Simulation summary

* cubic TiNb₂Al [F4̄3m]: r2SCAN meta-GGA density 6.31 g/cm³, energy above competing phases 80 meV/atom, cohesive energy 5.49 eV/atom, states at Fermi level 0.97 per eV per atom
* B1 manganese monoxide: r²SCAN+U net moment per magnetic atom with spins free to turn 0.00 μB
* tetragonal CaCoC [P4₂/mmc], double counting: fixed, bands: r2scan, kelvin: 600: r²SCAN+DMFT at 600 K with a fixed double counting magnetic ions' share of the states at the poorer edge of the gap by DMFT, taken as 0 if there is no gap or a wide band sets it 0.00 %
* orthorhombic CdAl₂SnAs₄ [Pmn2₁]: r²SCAN+rVV10 bulk modulus 67 GPa